Computed values

* CuMn2Cr2O8 (C2/m): r2SCAN net magnetization 0.00 μB per atom
* PrScSi (I4/mmm), no spin: PBE (remark: 4f levels left out) calculated energy band gap 0.00 eV
* alpha-Zr2N2S: r2SCAN mass density 5.52 g/cm3, energy relative to competing phases 11 meV/atom, cohesive energy (E_coh) 6.75 eV/atom
* Cs2Na2PbTe4 (P4_2/mcm): r2SCAN ΔEf -0.89 eV/atom
* B3P3N8 (Pm): HSE06 calculated energy band gap 3.74 eV
* Li2Ag2O3 (P-1): r2SCAN ΔEf -0.91 eV/atom
* MgZr2In7 (P4/mmm): r2SCAN net magnetization 0.00 μB per atom
* KMn2F6 (C2): r2SCAN mass density 3.28 g/cm3, energy relative to competing phases 31 meV/atom, cohesive energy (E_coh) 4.34 eV/atom